Simulation summary

Calculations on triclinic yttrium magnesium gallium oxide Y6Mg7Ga8O28 (P-1) with NEVPT2 yield a Ni²⁺ ³T_2 absorption band energy of 0.87 eV, a Ni²⁺ ³T_1(F) absorption band energy of 1.51 eV and an E(³T_1(P)) of Ni²⁺ of 3.16 eV.
With NEVPT2, we obtain for rhombohedral magnesium vanadium oxide Mg3V2O8 (R-3m) a Ni²⁺ ³T_2 absorption band energy of 1.02 eV, a Ni²⁺ ³T_1(F) absorption band energy of 1.74 eV and an E(³T_1(P)) of Ni²⁺ of 3.35 eV.